NbS3-HP: calculated and measured properties

Band gap. Calculations give 0.00 eV with rev-vdW-DF2 and 0.00 eV with r2SCAN+rVV10. Measurements give 0.38 eV (type II, Peierls (CDW) gap 2Δ, below the Peierls transition, resistivity).